Computed values

When La10ThCoNiSb11 in No. 1 is calculated with r²SCAN, the atomization energy per atom is 4.78 eV atom⁻¹ and the total DOS at the Fermi energy is 0.24 per eV per atom.
We ran r²SCAN on TiIn2Sn in No. 10 and found that its atomization energy per atom is 3.38 eV atom⁻¹ and its total DOS at the Fermi energy is 0.42 per eV per atom.
We ran r²SCAN on PdRuMoO6 in P1 and found that its atomization energy per atom is 5.06 eV atom⁻¹ and its total DOS at the Fermi energy is 0.212 per eV per atom.
We ran r²SCAN on La5Th8PuAm in No. 156 and found that its atomization energy per atom is 4.83 eV atom⁻¹ and its total DOS at the Fermi energy is 1.25 per eV per atom.
When NaBeNi4Al6O18 in No. 11 is calculated with r²SCAN, the atomization energy per atom is 5.48 eV atom⁻¹.
We ran r2SCAN+rVV10 on YZr2Te3 in P63/mmc and found that its atomization energy per atom is 5.16 eV atom⁻¹ and its total DOS at the Fermi energy is 0.353 per eV per atom.
When ScO2 in No. 137 is calculated with r²SCAN, the atomization energy per atom is 6.11 eV atom⁻¹.